gas-phase dissociative electron attachment e⁻ + SiH3(iBu) → SiH2(iBu)⁻ + H | ωB97M-V//ωB97X-D3(BJ) (remark: not checked against measurements) | Eth (thermochemical, 0 K): 2.64 eV
hydroxyl-covered (0001) face of alpha-Al2O3 bearing 15.3 bridged OH groups per square nanometre, C atom (in a molecule with no bond to the surface; bonded to 2 C and N) of intact adsorbed aniline, coverage 0.73 per nm² | r2SCAN ΔSCF on r2SCAN+rVV10 geometries (remark: not checked against measurements) | C 1s BE shift from C bonded to N and 2 C in aniline vapor: -0.60 eV | initial-state part of the C 1s shift (relative to C bonded to N and 2 C in gaseous aniline): 0.25 eV | final-state (screening) part of the C 1s shift (relative to C bonded to N and 2 C in gaseous aniline): -0.85 eV
the reaction SiH2Cl2* → SiH2Cl* + Cl* on Si-terminated TiSi(210) (axes b < c < a) | RPBE//rev-vdW-DF2 (remark: not checked against measurements) | surface reaction energy ΔE, each adsorbate in its own cell: -0.41 eV
*CH3C(CH3)OH → *CH3C(CH3)O + *H over Cu(111) | rev-vdW-DF2 (remark: this method missed its lab check) | activation barrier relative to the adsorbed reactant: 0.40 eV
gaseous tricarbonyl(2,3-dimethylbutadiene)ruthenium (Ru(dmbd)(CO)3), C atom (bonded to 3 C and Ru; one of 2 alike), isolated molecule | PBEsol ΔSCF on r2SCAN+rVV10 geometries (remark: its lab check passed, but lacked some of these elements) | binding energy Eb of the carbon 1s level with respect to the vacuum level on a scale anchored to one measured peak: 291.14 eV | shift in C 1s core ionisation energy relative to carbon attached to 4 H in CH4 gas: 0.30 eV
diamond cubic silicon in #227, Hf interstitial, charge +2, spin 1, about C3v symmetry, nucleus: Si with 4 Si at 2.34 to 2.45 Å and 1 Hf at 2.85 Å, 2.85 Å from the atom with the most spin, mean of 3 alike | HSE (remark: the ground state is unsure; the isotropic part lacks core polarization) | eigenvalue of A(²⁹Si) closest to zero: 1.23 MHz | ²⁹Si principal hyperfine coupling constant (intermediate in magnitude): 1.90 MHz | ²⁹Si HF tensor principal value Aii (largest in magnitude): -18.2 MHz
monoclinic zirconium oxide in #14, Zr-site Fe, charge +1, spin 5/2, about C1 symmetry, nucleus: O with 1 Fe at 2.22 Å and 2 Zr at 2.25 to 2.28 Å, 2.22 Å from the atom with the most spin | HSE | oxygen-17 hyperfine interaction tensor eigenvalue closest to zero: 1.95 MHz | principal component of A(¹⁷O) with the second-largest magnitude: 10.3 MHz | largest-magnitude principal value of the ¹⁷O hyperfine tensor: -67.3 MHz | core spin-polarisation contribution to A_iso(¹⁷O): 23.9 MHz
amorphous SiO2 network averaging 1/6 OH group per Si atom (model stoichiometry Si36O75H6), one CO2 molecule, at one cell's lowest site, centred 2.92 Å from the nearest atom of the undisturbed glass, closest contact O to H 2.23 Å | r2SCAN on r2SCAN+rVV10 geometries (remark: not checked against measurements; the glass is a bond-switching model) | incorporation energy relative to the isolated gas species (negative if bound): -0.30 eV
gaseous Mn2(CO)10, name: dimanganese decacarbonyl | ωB97M-V//ωB97X-D3(BJ) (remark: not checked against measurements; the double hybrid and the other functionals disagree) | vertical ionisation energy (VIE): 7.95 eV | VEA: 0.53 eV | adiabatic EA: 1.46 eV | vertical detachment energy of the anion: 2.14 eV
amorphous oxide with a metal composition of In:Ga:Zn = 2:1:2, O atom (bonded to 2 In and 2 Zn; 3.07 Å from the defect) at an O vacancy (charge 0; the missing O was bonded to 2 In and 2 Zn; nearest metals Zn at 1.8 Å, In at 1.9 Å, Zn at 2.2 Å, In at 2.5 Å and In at 2.9 Å) | LAK on r2SCAN geometries (remark: such values missed their lab check; a learned potential made the glass; it may ionize in a larger cell) | ¹⁷O QCC (C_Q): 2.89 MHz
aqueous SiF2-O in the ring SiF2O(SiH2O)2, before any attack on the bond shown by the dash | B3LYP-D4/C-PCM | silicon–oxygen separation along the bond to the leaving group: 1.611 Å
bare Mo(110), reaction CoCp(CO)2 → Co(C5H5)(CO)* + CO* (dissociative adsorption), 1.12 nm² cell | transition-state theory on r2SCAN+rVV10 (remark: this method missed its lab check on barriers) | log₁₀ of the first-order rate constant for reaction from the adsorbed state, in s⁻¹, at 100 °C: 9.8 | log₁₀ of the first-order rate constant for reaction from the adsorbed state, in s⁻¹, at 200 °C: 10.5 | log₁₀ of the first-order rate constant for reaction from the adsorbed state, in s⁻¹, at 300 °C: 11.0 | log₁₀ of the first-order rate constant for reaction from the adsorbed state, in s⁻¹, at 400 °C: 11.4
wurtzite beryllia in #186, beryllium–oxygen divacancy (Va_Be–Va_O), in its lowest form at each charge | DD-r2SCAN (remark: not checked against measurements) | defect relaxation volume for q = 0: 4.9 Å³ | rate of change of formation energy with (001) in-plane biaxial tensile strain at charge 0: -126 meV/% | lowest slope of formation energy vs. tensile strain among defect orientations, uniaxial stress along [100], charge 0: -71 meV/% | strain derivative of the defect formation energy for uniaxial stress along [100] (tensile strain positive), charge state 0, maximum over defect orientations: -36 meV/%
gaseous HfCl3(NH3)⁻, singlet, anion of: amminetrichlorohafnium | ωB97X-D3(BJ) | shortest centre–ligand Hf–Cl bond distance: 2.406 Å | largest Hf–Cl separation between centre and ligand: 2.445 Å | interatomic distance d(Hf-N): 2.348 Å | smallest angle subtended at hafnium by two bonded chlorine atoms: 101 degrees | largest Cl–Hf–Cl bond angle: 157 degrees | Cl-Hf-N bond angle (min.): 79 degrees
GaF3(01-12) (5-fold-coordinated site), reaction Ga* + 3 F* + 2 PMe3(g) → Ga vacancy + GaF3(PMe3)2(g) at a top Ga atom (originally bonded to 5 F), 2.01 nm² cell | rev-vdW-DF2//r2SCAN+rVV10 (remark: not checked against measurements) | energy of the overall reaction per atom removed: 1.41 eV
germanium in #227, H interstitial at the 90° Shockley partial dislocation, Burgers vector 1/6⟨112⟩, line along ⟨110⟩, glide plane (111), core structure: glide set, with the double-period reconstruction, one defect per 16.1 Å of line | HSE06 on r2SCAN geometries (remark: the same calculation in r2SCAN missed its lab check in Si; an electronic state is unsure) | defect–dislocation binding energy at EF = EV + 0.04 eV, positive for attraction: 0.45 eV | defect–dislocation binding energy at EF = EV + 0.61 eV, positive for attraction: 0.76 eV
amorphous oxide with a metal composition of In:Ga:Zn = 1:4:1, Ga atom (bonded to 5 O; 2.34 Å from the defect) at an O vacancy holding one H (charge +1; as H on metal; the missing O was bonded to 3 Ga; nearest metals Ga at 1.8 Å, Ga at 2.3 Å, Ga at 2.8 Å, Ga at 3.0 Å and Ga at 3.1 Å) | r²SCAN (remark: not checked against measurements; a learned potential made the glass; without the cell's charged background, about 0.2 eV higher per unit of positive charge; with the core hole its sign may differ) | initial-state contribution to the Ga 1s binding energy shift from the average over Ga atoms in the defect-free film: 0.20 eV | initial-state ΔBE(Ga 1s) vs. the same atom without the defect: 0.15 eV
isolated slab of 5 cation layers cleaved from bulk brookite TiO2 parallel to (001), indexed on a 9.2 × 5.4 × 5.1 Å cell, bare | r2SCAN+rVV10 (remark: not checked against measurements; the k-mesh can miss a band edge) | average bulk-based EA of the two surfaces: 4.76 eV
TiN(111), with a full layer of O in the places of the next N, after adsorbing 6.5 Cl per nm², 0.93 nm² cell | RPBE//r2SCAN+rVV10 (remark: a rebuilt layer, which a real surface needn't reach) | electronic work function: 6.11 eV | work-function difference, modified minus unmodified surface: 0.75 eV
loss of one Cl atom from adsorbed SiClOCH(CH3)2 to the surface, forming SiOCH(CH3)2* and Cl*, on Si-terminated TiSi2 (C54) (111) | harmonic transition-state theory on rev-vdW-DF2 (remark: this method missed its lab check on barriers) | log10 of the forward rate constant in s⁻¹ at 200 °C: 6.6 | log10 of the forward rate constant in s⁻¹ at 300 °C: 7.6 | log10 of the forward rate constant in s⁻¹ at 400 °C: 8.3 | log10 of the reverse rate coefficient in s⁻¹ per surface site at 300 °C, for unit coverages of the reacting species: 10.1
amorphous In-Ga-Zn oxide (In:Ga:Zn = 1:2:1), Ga atom (bonded to 5 O; 3.87 Å from the defect) at an O vacancy holding two H (charge 0; as two H on metals; the missing O was bonded to 3 In; nearest metals In at 2.1 Å, In at 2.1 Å, In at 2.1 Å, Ga at 3.2 Å and Zn at 3.7 Å) | HSE06 on r2SCAN geometries (remark: such values missed their lab check; a learned potential made the glass) | ⁷¹Ga QCC (C_Q): -10.5 MHz
SiI2 adsorbed on the (111) facet of CoSi2 with Si as the terminating layer | r2SCAN+rVV10//rev-vdW-DF2 (remark: the same calculation in rev-vdW-DF2 missed its lab check on binding energies) | Gibbs free energy change on adsorption (harmonic) at 200 °C and 10 Pa: -1.53 eV | Gibbs free energy change on adsorption (harmonic) at 300 °C and 10 Pa: -1.25 eV | Gibbs free energy change on adsorption (harmonic) at 400 °C and 10 Pa: -0.98 eV
pseudomorphic Si0.75Ge0.25(001)-2×1 on the Si lattice (−1.0% strain), with co-adsorbed H on sites surrounding the reaction site, reaction SiHCl3(g) → SiHCl2* + Cl* (dissociative adsorption) at the two atoms of one dimer (bare Ge and bare Ge), 2.36 nm² cell | transition-state theory on rev-vdW-DF2//r2SCAN+rVV10 (remark: r2SCAN+rVV10 missed its lab check on barriers; one random arrangement of the alloy) | lg(r/s⁻¹) per free surface site, gas → TS, 1 Torr, 400 °C: -0.2 | lg(r/s⁻¹) per free surface site, gas → TS, 1 Torr, 600 °C: 0.2 | lg(r/s⁻¹) per free surface site, gas → TS, 1 Torr, 800 °C: 0.4 | lg(r/s⁻¹) per free surface site, gas → TS, 1 Torr, 1000 °C: 0.6 | log₁₀ of the first-order rate constant for reaction from the adsorbed state, in s⁻¹, at 400 °C: 8.3 | log₁₀ of the first-order rate constant for reaction from the adsorbed state, in s⁻¹, at 600 °C: 9.1
dissociative electron capture by gaseous TiOI2 to give TiI2 + O⁻ | B2GP-PLYP-D3(BJ)//ωB97X-D3(BJ) (remark: not checked against measurements) | Eth (thermochemical, 0 K): 5.48 eV
Cl on O's site in amorphous InGaZnO4, at an O site originally bonded to Zn at 1.91 Å, In at 2.16 Å, In at 2.16 Å, In at 2.29 Å, Fermi level at the conduction band minimum, against ½Cl2 and ½O2 | HSE (remark: a learned potential made the glass; not checked against measurements; one site in one model) | ΔEf (charge +1): 2.69 eV | ΔEf (charge -1): 4.45 eV
single Rh adatom at an Mg-substituted B-type step of Rh(111), with every second edge atom replaced by Mg | transition-state theory on RPBE with PBEsol's prefactor (remark: the same calculation in r2SCAN+rVV10 missed its lab check on barriers; the adatom is metastable, as it's lower once it enters or rearranges the surface; the added element's arrangement is assumed) | hop frequency per pathway on the terrace at 25 °C: 2.7e+08 s⁻¹ | hop frequency per pathway on the terrace at 100 °C: 1.6e+09 s⁻¹ | hop frequency per pathway on the terrace at 250 °C: 1.3e+10 s⁻¹ | hop frequency per pathway on the terrace at 400 °C: 4e+10 s⁻¹
5L WSe2 (AbA CaC AcA CaC AbA), sites lettered from the bottom, anions in capitals | DFT-LDA (remark: not checked against measurements) | perpendicular separation of neighbouring atomic planes across the gap between layers 1 and 2 from the bottom: 3.083 Å | perpendicular separation of neighbouring atomic planes across the gap between layers 2 and 3 from the bottom: 3.074 Å | perpendicular separation of neighbouring atomic planes across the gap between layers 3 and 4 from the bottom: 3.074 Å | perpendicular separation of neighbouring atomic planes across the gap between layers 4 and 5 from the bottom: 3.083 Å
water-induced Ge–Ge bond scission in the GeH(GeH3)2-GeH3 cluster model of germanium in aqueous solution, 3 further explicit waters, in pure water, direct path with no adduct | ωB97M-V/C-PCM//B3LYP-D4 (remark: this method missed its lab check; the change with temperature is unreliable; rough, as its top isn't a saddle; ωB97M-V's barriers for Ge and SiGe are far above those from measured etch rates) | log10 of the Eyring rate constant per bond (s⁻¹) in pure water at 80 °C: -19.1 | log10 of the Eyring rate constant per bond (s⁻¹) in pure water at 160 °C: -14.4
(101)-oriented α-cristobalite SiO2 with 4.9 single surface silanol groups per square nanometer, etch step (*O)2SiF2 + CF4(g) → (*O)SiF3 + *OCF3 (CF4 breaking the Si-O back bond; once the site has reacted with 1 HF), 1.63 nm² cell | RPBE//r2SCAN+rVV10 (remark: r2SCAN+rVV10 missed its lab check on barriers) | energy barrier from the adsorbed reactants to the transition state: 3.54 eV | transition-state energy relative to the separated reactants: 3.73 eV | reverse barrier height: 2.48 eV | overall energy barrier (largest rise from any state to a later one): 3.73 eV
elementary step AlClI2* → AlClI* + I* on the Al-terminated (110) surface of γ-TiAl | RPBE//rev-vdW-DF2 (remark: this method puts whole depositions too far uphill) | surface reaction energy ΔE, each adsorbate in its own cell: -0.07 eV
wurtzite aluminum nitride in #186, Al-site Ni, neutral, 3 unpaired electrons, 1e20 defects/cm³ | PBEsol (partly with r2SCAN force constants) + T-matrix and Boltzmann transport (remark: the same calculation in r2SCAN missed its lab check; leaves out scattering by the defect's spin or reorientation) | κ_lat perpendicular to c at 300 K: 164 W m-1 K-1 | lattice thermal conductivity along the c axis at 300 K: 160 W m-1 K-1
near-interfacial V_O defect containing 2 added F atoms, a-HfO2 on a-InGaZn4O7, 0.9 Å into the amorphous InGaZn4O7 from interface 2 | r²SCAN (remark: one site in one model; not checked against measurements) | interstitial-F binding energy (positive if bound) relative to 2 separate F_i 6.1 Å into amorphous InGaZn4O7, Fermi energy at the a-InGaZn4O7 gap center: 3.90 eV | F binding energy, positive when bound, referenced to 2 separate F_i 6.1 Å into a-InGaZn4O7, EF at the CBM of a-InGaZn4O7: 2.80 eV